Computed values

r2SCAN with semicore states predicts that an O atom (bonded to 1 In and 2 Zn at 1.88 to 2.01 Å) in amorphous InGaZnO4 of low density (4.75 g/cm³) (defect-free, quenched sample 8) (remark: such values missed their lab check; a learned potential made the glass) has a C_Q(¹⁷O) of 5.01 MHz.
LAK on r2SCAN geometries predicts that an O atom (bonded to 2 Ga and 1 Zn; to 2 Ga without the defect; 3.43 Å from the defect) at an O vacancy holding two H (charge 0; as two H on metals; the missing O was bonded to 2 Ga and 1 Zn; nearest metals Ga at 1.8 Å, Zn at 2.0 Å, Zn at 2.5 Å, Zn at 2.6 Å and Zn at 3.5 Å) in amorphous oxide of Ga and Zn in the atomic ratio 1:2 (remark: such values missed their lab check; a learned potential made the glass; includes a lasting rearrangement of the glass) has a C_Q(¹⁷O) of 4.66 MHz.
LAK on r2SCAN geometries predicts that an O atom (bonded to 1 In and 3 Zn; 3.89 Å from the defect) at an O vacancy (charge 0; the missing O was bonded to 1 In and 3 Zn; nearest metals Zn at 1.7 Å, In at 1.9 Å, Zn at 1.9 Å, Zn at 2.2 Å and Zn at 3.0 Å) in amorphous In-Zn oxide (In:Zn = 1:3) (remark: such values missed their lab check; a learned potential made the glass; it may ionize in a larger cell) has a C_Q(¹⁷O) of 2.58 MHz.
LAK on r2SCAN geometries gives an O atom (bonded to 2 In and 2 Zn; 3.29 Å from the defect) at an O vacancy (charge +2; the missing O was bonded to 3 In and 1 Ga; nearest metals In at 2.3 Å, In at 2.3 Å, Ga at 2.5 Å, In at 2.6 Å and In at 3.4 Å) in amorphous In-Ga-Zn oxide (In:Ga:Zn = 5:1:3) (remark: such values missed their lab check; a learned potential made the glass) a C_Q(¹⁷O) of -2.94 MHz.
r²SCAN gives an O atom (bonded to 2 Ga and 1 Zn; 3.21 Å from the defect) at interstitial H (charge -1; as H on metal; nearest metals Zn at 1.6 Å, Zn at 1.7 Å, Zn at 2.4 Å, Zn at 2.8 Å and Ga at 3.5 Å) in amorphous oxide of Ga and Zn in the atomic ratio 2:1 (remark: such values missed their lab check; a learned potential made the glass; usually not the lowest form at this charge; includes a lasting rearrangement of the glass) a C_Q(¹⁷O) of 5.41 MHz and a quadrupole asymmetry parameter η of 0.59.
r2SCAN with semicore states predicts that an O atom (bonded to 1 In, 1 Ga and 1 Zn at 1.80 to 2.14 Å) in amorphous indium gallium zinc oxide with an atomic ratio of In:Ga:Zn = 1:3:6 (non-defective cell, melt-quench realization 2) (remark: such values missed their lab check; a learned potential made the glass) has a C_Q(¹⁷O) of 5.23 MHz.
r²SCAN predicts that an O atom (bonded to 1 In and 2 Ga at 1.82 to 2.15 Å) in amorphous indium gallium zinc oxide with an atomic ratio of In:Ga:Zn = 2:2:1 (non-defective cell, melt-quench realization 5) (remark: such values missed their lab check; a learned potential made the glass) has a C_Q(¹⁷O) of 5.30 MHz and a quadrupole asymmetry parameter η of 0.39.
r²SCAN gives an O atom (bonded to 3 In; 3.29 Å from the defect) at an O vacancy holding one H (charge +1; as H on metal; the missing O was bonded to 2 In, 1 Ga and 1 Zn; nearest metals Ga at 1.8 Å, In at 2.1 Å, Zn at 2.5 Å, In at 2.5 Å and In at 3.6 Å) in amorphous indium gallium zinc oxide with an atomic ratio of In:Ga:Zn = 2:3:1 (remark: such values missed their lab check; a learned potential made the glass) a C_Q(¹⁷O) of -4.79 MHz and a quadrupole asymmetry parameter η of 0.71.